Formula, Space group, Functional, Mean atomic volume [A^3/atom]
tetragonal Pb₂TiBaO₆, P4mm, PBEsol0, 14.1